According to PET-MAD-S 1.6 (machine-learned potential), orthorhombic In5B3N8 [No. 35] (remark: without LO-TO splitting) has a highest optical phonon frequency at Γ of 895 1/cm. According to DFT-PBEsol, triclinic ZrSi2GeO8 [No. 2] (remark: without LO-TO splitting) has a highest optical phonon frequency at Γ of 843 1/cm.